DFT results

* Ge2Si (Imma, no. 74), +0.75% shear strain between [001] and [100]: rev-vdW-DF2 (remark: doubtful) conduction-band effective mass 0.12 m_e
* BiSb3Te6, 2D slab: GLLB-SC conduction-band effective mass 0.11 m_e
* W2SSe3, 2D slab, +0.8% uniaxial strain in its plane, at right angles to a shortest lattice vector: r²SCAN conduction-band effective mass 0.32 m_e
* InAl3P2As2 (Pmm2, no. 25), +3% biaxial strain in the (010) plane: GGA-PBEsol conduction-band effective mass 0.31 m_e
* SrPbTi2O6 (I4mm): rev-vdW-DF2 conduction-band effective mass 0.66 m_e
* WMoSe3Te (P3m1, no. 156), -1.6% uniaxial strain along [0001]: PBE+D3(BJ) conduction-band effective mass 0.48 m_e
* Al4SiO8 (C2/m, no. 12), at 1.5 GPa: r²SCAN conduction-band effective mass 0.42 m_e
* Al3P2As (Pmm2, no. 25): GGA-PBEsol conduction-band effective mass 0.30 m_e
* CaZn2P2 (P-3m1, no. 164), +2% biaxial strain in the (0001) plane: SCAN conduction-band effective mass 0.32 m_e
* cubic perovskite lead metastannate, +2% uniaxial strain along [001], other dimensions held: GGA-PBEsol conduction-band effective mass 0.23 m_e
* Mo2S3Te (P3m1, no. 156), -4.5% biaxial strain in the (0001) plane, other dimensions held: PBE+D3(BJ) (remark: doubtful: the gap is so narrow that the bands may be inverted) conduction-band effective mass 0.46 m_e
* GeSiO4 (P21), -0.8% biaxial strain in the (001) plane: GGA-PBEsol conduction-band effective mass 0.56 m_e
* Na3PO4 (I-42m), on the lattice of Na3VO4: LDA conduction-band effective mass 0.48 m_e
* BAl3P2As2 (Pmm2, no. 25): PW91 conduction-band effective mass 0.36 m_e
* YSc2AlN4 (Cccm, no. 66): LDA (remark: doubtful) conduction-band effective mass 0.22 m_e
* HfZrP2Cl2, 2D slab: GGA-PBEsol (remark: doubtful) conduction-band effective mass 1.86 m_e
* NaKGeF6 (F-43m, no. 216): r²SCAN conduction-band effective mass 0.68 m_e
* HfSi2GeO8 (P-1, no. 2), at 12 GPa: r²SCAN conduction-band effective mass 0.61 m_e
* Mg2SnGeO6 (R3, no. 146), -1.6% uniaxial strain along [1-100]: vdW-DF-C09 conduction-band effective mass 0.31 m_e
* GeBi2Se2Te2 (R3m, no. 160): LDA (remark: doubtful: the gap is so narrow that the bands may be inverted) conduction-band effective mass 0.11 m_e
* Ga2Al2SnO8 (C2/m, no. 12), +3% uniaxial strain along [001]: GGA-PBE conduction-band effective mass 0.31 m_e
* Na4SrS2F2 (P4/mmm, no. 123): r2SCAN+D3(BJ) conduction-band effective mass 0.54 m_e
* cotunnite HfO2 (Pnma): rSCAN conduction-band effective mass 0.89 m_e
* MoSSe (Cm), +1.5% biaxial strain in the (100) plane, other dimensions held: vdW-DF2 conduction-band effective mass 0.71 m_e
* AlB3N3P (Pmm2, no. 25): LDA conduction-band effective mass 0.46 m_e
* Ca4Al6O13 (C4A3) (I-43m, no. 217), -3% biaxial strain in the (001) plane, other dimensions held: GGA-PBE conduction-band effective mass 0.47 m_e
* Sn2SiGeO8 (Cmmm), at 2 GPa: LDA conduction-band effective mass 0.23 m_e
* Bi2ScIn3Sb2Te12, 2D slab, +3% biaxial strain in its plane: GGA-PBE (remark: doubtful: the gap is so narrow that the bands may be inverted) conduction-band effective mass 0.23 m_e
* double perovskite Cs2CuBiCl6: GLLB-SC conduction-band effective mass 0.38 m_e
* Ba2LaNbO6 (C2/m, no. 12), +2% biaxial strain in the (001) plane, other dimensions held: GGA-PBEsol conduction-band effective mass 0.80 m_e
* W4SeS7 (Cm, no. 8): GGA-PBE (remark: doubtful) conduction-band effective mass 0.50 m_e
* Ga3AlSb4 (Amm2, no. 38), at 1.5 GPa: GLLB-SC conduction-band effective mass 0.04 m_e